Calculated properties

With rev-vdW-DF2, we obtain for GaB5N3P3 [P-6m2, hexagonal] a hole mass (harmonic mean over directions) of 0.193 m_e. With DFT (PBE), we obtain for MoSeTe [Pmmn, orthorhombic] a hole mass (harmonic mean over directions) of 1.469 m_e. Calculations on Mg2Hg2Se3Te [Cm, monoclinic] with GLLB-SC (remark: doubtful) yield a hole mass (harmonic mean over directions) of 0.333 m_e. With DFT (PBE), we obtain for the scandium indium aluminum oxide ScIn2AlO6 [R3, rhombohedral] (remark: doubtful) a hole mass (harmonic mean over directions) of 1.635 m_e. With DFT (PBE), we obtain for the cesium tin bromide Cs2SnBr6 [Fm-3m, cubic] (keeping the Cs2SnI6 lattice) (remark: doubtful) a hole mass (harmonic mean over directions) of 2.316 m_e. With DFT (PBE), we obtain for Bi3AsO7 [P-1] (+1% biaxial strain in the (001) plane, other dimensions held) a hole mass (harmonic mean over directions) of 1.843 m_e, an energy relative to the unstrained cell of 1.081 meV/atom and a mean in-plane stress, positive in tension of 1.539 GPa. Calculations on ordered Ge0.5Si0.5O2 [P21, monoclinic] (+1.6% strain along the [001] axis, no transverse cell relaxation) with RPBE+D3 (remark: doubtful) yield a hole mass (harmonic mean over directions) of 2.717 m_e. With PBE+D3(BJ), we obtain for GeC [R-3m] (at 3 GPa) a hole mass (harmonic mean over directions) of 0.760 m_e. Calculations on the barium strontium hafnium oxide BaSrHf2O6 [Pmm2, orthorhombic] (pressurized to 3 GPa) with DFT (PBEsol) (remark: doubtful) yield a hole mass (harmonic mean over directions) of 1.200 m_e. Calculations on Sn3S5Se [P3m1, trigonal] (+3% strain along the [0001] axis, no transverse cell relaxation) with PBE+D3(BJ) yield a hole mass (harmonic mean over directions) of 0.520 m_e, an energy relative to the unstrained cell of 1.287 meV/atom and a uniaxial stress, positive in tension of 0.769 GPa. With rSCAN, we obtain for Li5AlN2Te [P4/mmm, tetragonal] a hole mass (harmonic mean over directions) of 0.598 m_e. Calculations on KBiO2 [P4mm] with PBE+D3(BJ) (remark: doubtful) yield a hole mass (harmonic mean over directions) of 1.369 m_e. Calculations on the copper bismuth bromide CuBiBr4 [R-3m, rhombohedral] with MS2 (remark: doubtful) yield a hole mass (harmonic mean over directions) of 1.443 m_e. Calculations on monoclinic K2SnCl6 ((010)-plane biaxial strain: +2.4%) with TASK (remark: doubtful) yield a hole mass (harmonic mean over directions) of 3.514 m_e. With DFT (PBE), we obtain for Ti2Si3C5 [P3m1, trigonal] (pressurized to 4 GPa) a hole mass (harmonic mean over directions) of 1.717 m_e. With DFT (PBEsol), we obtain for Cu2InAlO4 [Imm2] (remark: doubtful) a hole mass (harmonic mean over directions) of 3.200 m_e. With PBE+D3, we obtain for inverse spinel Mg2SnO4 [Imma, orthorhombic] (applied [010]–[001] shear of +4.5%) (remark: doubtful) a hole mass (harmonic mean over directions) of 2.362 m_e. Calculations on Sr2HfTiO6 [P4/mmm] (at 3 GPa) with DFT (r2SCAN) (remark: doubtful) yield a hole mass (harmonic mean over directions) of 1.239 m_e. Calculations on In2NbSbO8 [Cm, monoclinic] with r²SCAN+D3(BJ) (remark: doubtful) yield a hole mass (harmonic mean over directions) of 5.657 m_e. Calculations on K6ZnS4 [P63mc] (+1.5% uniaxial strain along [11-20], other dimensions held) with DFT (PBEsol) (remark: doubtful) yield a hole mass (harmonic mean over directions) of 1.330 m_e. Calculations on LiPO3 [R3m, rhombohedral] with optB88-vdW yield a hole mass (harmonic mean over directions) of 1.931 m_e. Calculations on AgNO3 [R-3c] with DFT (LDA) yield a hole mass (harmonic mean over directions) of 2.258 m_e. With DFT (PBEsol), we obtain for Mg2ZnHgSTe3 [Pmm2] (+1% biaxial strain in the (001) plane, other dimensions held) a hole mass (harmonic mean over directions) of 0.519 m_e, an energy relative to the unstrained cell of 1.600 meV/atom and a mean in-plane stress, positive in tension of 0.907 GPa. Calculations on the rubidium calcium cadmium chloride Rb4Ca3CdCl12 [Im-3m, cubic] (+1.5% strain applied along the [001] axis) with DFT (LDA) (remark: doubtful) yield a hole mass (harmonic mean over directions) of 1.515 m_e. Calculations on ordered Sc0.5In0.5N [P3m1, trigonal] with DFT (LDA) (remark: doubtful) yield a hole mass (harmonic mean over directions) of 0.602 m_e. Calculations on ZnSiSe3 [Cm, monoclinic] (pressurized to 2 GPa) with optB88-vdW yield a hole mass (harmonic mean over directions) of 0.496 m_e. With DFT (PBE), we obtain for AlB2N3 [Cmc21, orthorhombic] ((010)-plane biaxial strain: +0.8%) (remark: doubtful) a hole mass (harmonic mean over directions) of 1.064 m_e. With MS2, we obtain for TiO2-II [Pbcn, orthorhombic] (+1% strain applied along the [001] axis) a hole mass (harmonic mean over directions) of 1.427 m_e. Experimentally, unstrained TiO2 (anatase, I41/amd) has a hole mass of 0.8 m_e. With GLLB-SC, we obtain for α-MgH2 (remark: doubtful) a hole mass (harmonic mean over directions) of 1.526 m_e. With DFT (PBE), we obtain for the cadmium hafnium tin oxide Cd4HfSnO8 [P2/m, monoclinic] (pressurized to 5 GPa) (remark: doubtful) a hole mass (harmonic mean over directions) of 1.499 m_e. With DFT (PBE), we obtain for a sheet of HfZrSe4 (-1.2% uniaxial strain in its plane, at right angles to a shortest lattice vector) (remark: doubtful: the gap is so narrow that the bands may be inverted) a hole mass (harmonic mean over directions) of 0.163 m_e. Calculations on 3C-SiC (applied [001]–[110] shear of +3.6%) with PBE+D4 yield a hole mass (harmonic mean over directions) of 0.527 m_e, an energy relative to the unstrained cell of 10.56 meV/atom and a shear stress of 9.142 GPa. In experiments on unstrained SiC (3C, F-43m), the hole mass is 0.45 m_e.